We ran transition-state theory on optB88-vdW//r2SCAN+rVV10 (no better than guessing on published processes) on the initial uptake of tricarbonyl(trimethylenemethane)ruthenium after the inhibitor (dimethylamino)trimethylsilane (100 Pa; a layer with a one-molecule gap in each cell wherever it stays) on bare Ru(0001) versus amorphous Si2N2O with 1.7 NH2, 3.4 OH and 3.4 NH per nm² (precursor at 10 Pa) (remark: r2SCAN+rVV10 missed its lab check on sticking probabilities; first steps on ideal surfaces, not a film's selectivity; one patch of a glass that a learned potential made; the slab has a lower form; this approach missed its lab check on selectivity; uptake on Ru(0001) may be too high; uptake on Si2N2O may be too low) and found that its log10 of the uptake rate on Ru(0001) over that on Si2N2O (150 °C) is 17.0, its log10 of the uptake rate on Ru(0001) over that on Si2N2O (250 °C) is 14.5 and its log10 of the uptake rate on Ru(0001) over that on Si2N2O (350 °C) is 12.8.